HSE06 hybrid DFT predicts that the double perovskite MgLa2RhO6(010) surface (8.4 Å slab) (remark: doubtful: this k-mesh is coarse for a metal) has an E_vac − E_CBM of 4.68 eV.
HISS gives the (10-10) surface of Ca2Mg3Ag (P63/mmc) (15.8 Å film) a calculated band-gap energy of 0.00 eV.
rigid-ion Morse (force field) predicts that Ca2TiGeO6 (I4/m) has a largest normal-mode wavenumber at the simulation cell's Brillouin-zone center of 937.8 cm^-1.
r2SCAN+SOC predicts that Au substituting for Sn in Cu3Sn (P63/mmc) (16.7% Au) has an average DOS within approximately ±0.4 eV of the Fermi level of 0.281 states/eV per atom.